Computed values

Calculations on an additional N atom in a-Ti<sub>35</sub>Si<sub>22</sub>N<sub>43</sub> (mean of the model structures) with r2SCAN (remark: not checked against measurements; exchange with the host's own atoms wasn't searched, and may be easier; a learned potential made the glass) yield a ZPE correction to the permeation activation energy, relative to gaseous N<sub>2</sub> of 0.00 eV.